r2SCAN-L run on NaRuS2 [P-3m1] finished: D(E) averaged from about 0.2 eV below to about 0.2 eV above EF = 1.143 states/eV per atom, ⟨vF⟩ = 1.743 10⁵ m/s